First-principles data

Compound, Space group, Case, Theory, Remark, Result
Nb5Mo3, P4/mmm, "uniaxial strain ∥ [001]: -2.4%, transverse dimensions constant", r²SCAN, -, mean distance to the closest neighbouring atom 2.758 angstrom; minimum first-shell distance around Nb 2.750 angstrom; maximum first-shell Nb–neighbour separation r_max 3.238 angstrom
Ag2ZnSiSe2Te2, C2, "uniaxial strain ∥ [100]: +2%, transverse dimensions constant", r²SCAN, -, mean distance to the closest neighbouring atom 2.490 angstrom; minimum first-shell distance around Ag 2.682 angstrom; maximum first-shell Ag–neighbour separation r_max 2.779 angstrom
CoAgRu6, P2/m, at the lattice parameters of CoAgCu6, r²SCAN, -, "mean distance to the closest neighbouring atom 2.550 angstrom; ⟨dNN⟩ (Ru site, 12-fold coordination) 2.588 angstrom"
Ba2CaTcO6, I4/m, -, PBEsol, doubtful: the cell's symmetry or starting geometry may have kept it from a lower structure, mean distance to the closest neighbouring atom 2.139 angstrom
Co2AgCu3, P4/mmm, at the lattice parameters of Pt2AgCu3, r²SCAN, -, "mean distance to the closest neighbouring atom 2.596 angstrom; ⟨dNN⟩ (Co site, 12-fold coordination) 2.639 angstrom"
2H-MoTe2, P63/mmc, +2.25% shear strain between [1-100] and [0001], r2SCAN+rVV10, -, mean distance to the closest neighbouring atom 2.719 angstrom; minimum first-shell distance around Mo 2.719 angstrom; maximum first-shell Mo–neighbour separation r_max 2.723 angstrom
ordered Sn0.6Ge0.4, Cm, shear strain of +2.4% between the [100] and [010] directions, r²SCAN, -, mean distance to the closest neighbouring atom 2.801 angstrom; minimum first-shell distance around Sn 2.805 angstrom; maximum first-shell Sn–neighbour separation r_max 3.585 angstrom
brannerite-type zinc metavanadate, -, "+3% equibiaxial strain in (010), other strain components zero", r²SCAN, -, mean distance to the closest neighbouring atom 1.753 angstrom; minimum first-shell distance around O 1.674 angstrom; maximum first-shell O–neighbour separation r_max 1.855 angstrom
RuCoNi2Si8, R-3m, "uniaxial strain ∥ [1-100]: -3%, transverse dimensions constant", PBEsol, -, mean distance to the closest neighbouring atom 2.292 angstrom; minimum first-shell distance around Ni 2.289 angstrom; maximum first-shell Ni–neighbour separation r_max 2.330 angstrom
Ti5Cr, Cmmm, shear strain of +4.5% between the [001] and [010] directions, r²SCAN, -, mean distance to the closest neighbouring atom 2.585 angstrom; minimum first-shell distance around Ti 2.397 angstrom; maximum first-shell Ti–neighbour separation r_max 3.387 angstrom
PdNiGe2, P4mm, on the lattice of PdNiSi2, r²SCAN, -, "mean distance to the closest neighbouring atom 2.375 angstrom; ⟨dNN⟩ (Ge site, 10-fold coordination) 2.579 angstrom"
Sr2ZrPt3Sb4, P-4m2, "+2.4% biaxial strain in the (001) plane, other dimensions held", r²SCAN, -, mean distance to the closest neighbouring atom 2.927 angstrom; minimum first-shell distance around Pt 2.721 angstrom; maximum first-shell Pt–neighbour separation r_max 2.868 angstrom
Cs2Mg2KTlTe4, Cm, shear strain of +3% between the [100] and [010] directions, HSE06, -, mean distance to the closest neighbouring atom 3.101 angstrom; minimum first-shell distance around K 3.355 angstrom; maximum first-shell K–neighbour separation r_max 3.975 angstrom
Ba2ZnPBi, Cmc21, at the lattice parameters of Ba2ZnAsBi, PBEsol, -, "mean distance to the closest neighbouring atom 2.815 angstrom; ⟨dNN⟩ (P site, 2-fold coordination) 2.449 angstrom"
InBi4Se7, P-3m1, "+2% equibiaxial strain in (0001), other strain components zero", r2SCAN+D3(BJ), -, mean distance to the closest neighbouring atom 2.894 angstrom; minimum first-shell distance around Bi 2.853 angstrom; maximum first-shell Bi–neighbour separation r_max 3.149 angstrom
In4GaB2P7, Imm2, at the lattice parameters of In4GaB2As7, r²SCAN, -, mean distance to the closest neighbouring atom 2.331 angstrom; mean first-shell distance ⟨R⟩ for the P site 2.418 angstrom
Al2PAs, P-4m2, on the lattice of Ga2PAs, r²SCAN, -, "mean distance to the closest neighbouring atom 2.399 angstrom; ⟨dNN⟩ (Al site, 4-fold coordination) 2.406 angstrom"
half-Heusler TiNiGe, -, "uniaxial strain ∥ [111]: +2.4%, transverse dimensions constant", HSE06, -, mean distance to the closest neighbouring atom 2.436 angstrom; minimum first-shell distance around Ni 2.435 angstrom; maximum first-shell Ni–neighbour separation r_max 2.480 angstrom
ordered Pb2Cu2Te0.5S0.5Se2, P-1, at the lattice parameters of Ba4Cu4TeSSe4, r²SCAN, -, mean distance to the closest neighbouring atom 2.639 angstrom; mean first-shell distance ⟨R⟩ for the Pb site 3.454 angstrom
Cu4Si, I4/m, "uniaxial strain ∥ [110]: +1%, transverse dimensions constant", r²SCAN, -, mean distance to the closest neighbouring atom 2.481 angstrom; minimum first-shell distance around Cu 2.473 angstrom; maximum first-shell Cu–neighbour separation r_max 2.577 angstrom
InSiO3, P-31m, "uniaxial strain ∥ [1-100]: -3%, transverse dimensions constant", HSE06, -, mean distance to the closest neighbouring atom 1.746 angstrom; minimum first-shell distance around In 2.129 angstrom; maximum first-shell In–neighbour separation r_max 2.159 angstrom
UNCl (uranium nitride chloride), P4/nmm, "uniaxial strain ∥ [001]: +3%, transverse dimensions constant", PBEsol, -, mean distance to the closest neighbouring atom 2.511 angstrom; minimum first-shell distance around Cl 3.075 angstrom; maximum first-shell Cl–neighbour separation r_max 3.394 angstrom
YTaN2O, P4mm, at the lattice parameters of LaTaN2O, HSE06, -, "mean distance to the closest neighbouring atom 2.036 angstrom; ⟨dNN⟩ (Y site, 4-fold coordination) 2.337 angstrom"
VSn2PtSe8, P3m1, "+1.6% uniaxial strain along [0001], other dimensions held", rVV10, -, mean distance to the closest neighbouring atom 2.670 angstrom; minimum first-shell distance around V 2.590 angstrom; maximum first-shell V–neighbour separation r_max 2.617 angstrom
TaCoNiAl5, Pmm2, on the lattice of TaNbNiAl5, r²SCAN, -, "mean distance to the closest neighbouring atom 2.639 angstrom; ⟨dNN⟩ (Co site, 12-fold coordination) 2.733 angstrom"
VAu3, Pm-3m, at the lattice parameters of VPt3, r²SCAN, -, "mean distance to the closest neighbouring atom 2.756 angstrom; ⟨dNN⟩ (Au site, 12-fold coordination) 2.756 angstrom"
RuPdGe2Si2, R-3m, at the lattice parameters of RuNiGe2Si2, r²SCAN, -, "mean distance to the closest neighbouring atom 2.436 angstrom; ⟨dNN⟩ (Pd site, 8-fold coordination) 2.451 angstrom"
Na2CoNiO4, C2/m, +1.8% shear strain between [100] and [010], PBEsol, -, mean distance to the closest neighbouring atom 2.008 angstrom; minimum first-shell distance around Co 1.912 angstrom; maximum first-shell Co–neighbour separation r_max 1.916 angstrom
LaCdAg3Si2, Amm2, at the lattice parameters of LaCuAg3Si2, PBEsol, -, "mean distance to the closest neighbouring atom 2.547 angstrom; ⟨dNN⟩ (Cd site, 2-fold coordination) 2.588 angstrom"
HfV2In, P4/mmm, at the lattice parameters of HfZr2In, r²SCAN, -, "mean distance to the closest neighbouring atom 3.143 angstrom; ⟨dNN⟩ (V site, 12-fold coordination) 3.145 angstrom"
Re3Pt12Cu, P4/mmm, shear strain of +1.5% between the [001] and [100] directions, r²SCAN, -, mean distance to the closest neighbouring atom 2.725 angstrom; minimum first-shell distance around Pt 2.689 angstrom; maximum first-shell Pt–neighbour separation r_max 2.852 angstrom
Ta2Cu, Fmmm, at the lattice parameters of Ta2Au, r²SCAN, -, "mean distance to the closest neighbouring atom 2.828 angstrom; ⟨dNN⟩ (Cu site, 12-fold coordination) 2.911 angstrom"